Dy2MgS4 (Cmc21): calculated and measured properties

Density. Calculations give 5.4 g/cm³ with DFT (PBEsol) and 5.25 g/cm³ with DFT (r2SCAN). Measurements give 5.26 g/cm³ (MnY2S4 type, X-ray).